Computed values

Within r²SCAN ΔSCF on r²SCAN+rVV10 geometries, a surface Cu atom (bonded to 9 Cu, and to O of the adsorbate; 0.1 Å above the adsorbate-free surface's top heavy atom) beside the adsorbed product of the step MoO2Cl* → MoO2* + Cl* (earlier: MoO2Cl2 dissociates at its bond to Cl) on bare Cu(111) (coverage 1.14 per nm²) (remark: its lab check passed, but had no case like this; the product may have lower forms) is found to have a Cu 2p3/2 core-electron binding energy (CEBE) from EF on a scale anchored to one measured line of 932.48 eV, a Cu 2p3/2 binding energy shift relative to the substrate peak of -0.32 eV, a Cu 2p3/2 BE shift from the substrate line (initial-state part only) of -0.29 eV and a Cu 2p3/2 final-state shift vs. the substrate line of -0.03 eV.